RuNi2Cu2 [R-3m], (11-20) surface, 7.7 Å film by HSE06 => density of states within about 0.2 eV of the Fermi level 0.456 states/eV per atom
Ta2AuAl [Immm], Pt substituting for Au, 1 in 9 by r2SCAN+D3(BJ)-ATM => substitution energy -1.05 eV
PbSnSe2 [#166] by r2SCAN (remark: doubtful: the gap is so narrow that the bands may be crossed or inverted) => calculated smallest direct gap 0.075 eV
AlBNP [#156], (11-20) face, 4.7 Å thick layer by r2SCAN => calculated smallest direct gap 1.892 eV
Mn2Fe3Ni3 [#99] by r2SCAN => density of states within about 0.4 eV of the Fermi level 0.624 states/eV per atom, spin polarisation near the Fermi level -48.71 %, largest spin moment on one atom 3.644 μB
RuB [P-6m2], Zn substituting for Ru, 25% Zn by r2SCAN => density of states within about 0.4 eV of the Fermi level 0.248 states/eV per atom
AlPSe3 [#146] by rVV10 => bulk modulus 31 GPa
Ca2Pt3Cu [#166] by HSE06 => volume 18.2 Å³ per atom